Simulation summary

Compound & Space group & Theory & Magnetic moment [μB per atom] \\
\hline
Fe9Co16Al7 & Fm-3m & r²SCAN & 1.4 \\
orthorhombic Pt$_{3}$Sc$_{2}$Si$_{2}$ & Pbam & PBE & 0.0 \\
monoclinic Hg$_{3}$Na$_{2}$F$_{12}$ & C2/m & r²SCAN & 0.0 \\
AgTe3 & C2 & r²SCAN & 0.0 \\